First-principles data

| Formula | Space group | System | Theory | Result | measured |
|---|---|---|---|---|---|
| aluminium trifluoride | P42/mnm, No. 136 | - | HSE06 | calculated least direct gap 10.31 eV | AlF3 (R-3c): band gap 11.0 eV (approximate value) |
| ScNb2Pd | P4/nmm, No. 129 | - | r²SCAN | magnetic moment 0.0 μB/atom | - |
| KFe2Ge3O8(OH)3 | P63/m, No. 176 | (10-10) surface plane | r2SCAN+U | surface energy 0.8 J/m2 | - |
| Ni9Ge | Amm2, No. 38 | double counting: fixed, bands: pbesol, kelvin: 600 | PBEsol+DMFT at 600 K with a fixed double counting | magnetic ions' share of the states at the poorer edge of the gap by DMFT, taken as 0 if there is no gap or a wide band sets it 0.00 % | - |
| ordered Ta0.5Nb0.5Sb | P21/m, No. 11 | - | r2SCAN+rVV10 | formation energy -0.2 eV/atom | - |
| MgCrAs | P4/nmm, No. 129 | - | r2SCAN+rVV10 | volume 17 Å³/atom | - |
| MgB2N2 | R-3m, No. 166 | - | r²SCAN | formation energy -0.7 eV/atom | - |
| trimanganese silicide | Pm-3n, No. 223 | - | r²SCAN | density 6.29 g/cm³; energy above competing phases 111 meV/atom; cohesive energy 3.76 eV/atom; states at Fermi level 0.64 per eV per atom | Mn3Si (low temperature form, Fm-3m): density 6.71 g/cm³ (pycnometry) |